First-principles data

With r2SCAN on HSE06 geometries, we obtain for a C_N-V_N pair in sinoite (disilicon dinitride oxide) (charge -1, spin 1/2, about C1 symmetry, nucleus: N with 3 Si at 1.69 to 1.74 Å, 1.72 Å from the atom with the most spin) a ¹⁴N nuclear quadrupole coupling constant of -1.81 MHz and a site spin magnetisation (Voronoi-cell integration) of 0.033 electrons.

Calculations on an O atom (bonded to 2 In and 2 Zn; 3.57 Å from the defect) at interstitial H (charge -1; as a hydroxyl; nearest metals Zn at 2.5 Å, Zn at 2.5 Å, Zn at 2.6 Å, In at 2.6 Å and In at 2.6 Å) in amorphous In-Zn oxide (In:Zn = 1:1) with LAK on r2SCAN geometries (remark: such values missed their lab check; a learned potential made the glass; metals trap two of the electrons, and in HSE06 such forms are almost never as stable as charge +1) yield a ¹⁷O quadrupolar coupling constant C_Q of 3.00 MHz.

Calculations on P42/nmc tetragonal Hf₀.₅Zr₀.₅O₂ containing 12.5% titanium on the metal sites (in-plane cell vectors of the polar phase's (001) plane scaled by +2% biaxial strain, own orientation of lowest energy, one special quasi-random Hf₁₄Zr₁₄Ti₄O₆₄ cell) with PBEsol (remark: the same calculation in r2SCAN+rVV10 missed its lab check; the tetragonal cell is distorted, and is tetragonal only on average) yield a mean static relative permittivity at constant strain of 33.9, a strain-clamped static relative permittivity normal to the film, fourfold axis perpendicular to the film normal of 36.8, a smallest eigenvalue of the static εr tensor at zero strain change of 19.7, an intermediate principal value of the clamped static dielectric tensor of 36.5 and an ε_max^S (static, largest principal value) of 45.5.

Calculations on the C₂H₅* + O* → CH₃CH* + OH* step on the (111) surface of Mo with harmonic transition-state theory on rev-vdW-DF2 (remark: this method missed its lab check on barriers) yield a log10 of the forward rate constant in s⁻¹ at 200 °C, per site at unit coverages of 2.1, a log10 of the forward rate constant in s⁻¹ at 300 °C, per site at unit coverages of 4.1, a log10 of the forward rate constant in s⁻¹ at 400 °C, per site at unit coverages of 5.4 and a base-10 logarithm of the per-site reverse rate constant in s⁻¹ at 300 °C and unit coverages of 8.5.

Calculations on the H interstitial at the (10-10) IDB* inversion domain boundary in hexagonal gallium nitride (P6₃mc) (net charge +1 e) with r2SCAN yield a Bader charge of H at the lowest-energy site in the fault of 0.30 e, a dNN(H), lowest-energy fault site of 1.017 angstrom, a Bader charge of H far from the fault of 0.25 e and a nearest-neighbor distance of H far from the fault of 1.009 angstrom.

Calculations on an O atom (bonded to 1 In, 1 Ga and 2 Zn; 3.24 Å from the defect) at interstitial H (charge -1; as H on metal; nearest metals Ga at 1.6 Å, Zn at 2.0 Å, Ga at 2.6 Å, Zn at 3.1 Å and In at 3.2 Å) in reduced-density amorphous InGaZnO₄ (ρ = 5.53 g cm⁻³) with LAK on r2SCAN geometries (remark: such values missed their lab check; a learned potential made the glass; usually not the lowest form at this charge) yield a ¹⁷O quadrupolar coupling constant C_Q of 1.73 MHz.

With transition-state theory on rev-vdW-DF2//r2SCAN+rVV10, we obtain for the reaction SiMe3(NHSiMe3) → hmds* + H* (by N-H scission; SiMe3(NHSiMe3) = hexamethyldisilazane) on bare Ru(0001) (1.01 nm² cell, gas at 10 Pa) (remark: this method missed its lab check on sticking probabilities; assumes that the H is carried off; with estimated vibrations) a lg(r_net / s⁻¹) per site, competing pathways excluded, T = 150 °C of -4.9, a lg(r_net / s⁻¹) per site, competing pathways excluded, T = 250 °C of -4.5, a lg(r_net / s⁻¹) per site, competing pathways excluded, T = 350 °C of -4.3 and a lg(r_net / s⁻¹) per site, competing pathways excluded, T = 450 °C of -4.0.

With LAK on r2SCAN geometries, we obtain for an O atom (bonded to 2 In, 1 Ga and 1 Zn; 2.93 Å from the defect) at interstitial H (charge -1; as a hydroxyl; nearest metals Zn at 2.3 Å, Zn at 2.6 Å, Zn at 2.6 Å, In at 2.7 Å and Ga at 3.0 Å) in In-Ga-Zn oxide (amorphous, 5:1:3 metal atomic ratio) (remark: such values missed their lab check; a learned potential made the glass; it may ionize in a larger cell; metals trap two of the electrons, and in HSE06 such forms are almost never as stable as charge +1; the sign means little, as η is near 1) a ¹⁷O quadrupolar coupling constant C_Q of 1.57 MHz.